Computed values

According to r2SCAN with HSE06 band edges, a vacancy on the O sublattice in Al3 Ga1 O6 (space group No. 2) (atomic position 2i: 0.12, 0.83, 0.67) (remark: further charges may be stable) has a zero-phonon line energy E_ZPL for capture of an electron by the defect with charge +2 of 2.92 eV, a Franck–Condon relaxation energy on electron trapping by the +2 charge state of 2.43 eV, an average phonon energy ⟨ħω⟩ for electron trapping at a defect of charge +2 of 26 meV, a lower bound on the Huang–Rhys factor S for electron capture in charge state +2 of 95.0 and a classical NMP barrier (e⁻ capture, initial charge state +2) of 0.02 eV. According to r²SCAN, a neutral Co vacancy in CoAlSi (space group P21/m) (Co-rich) has an E_form of 1.34 eV.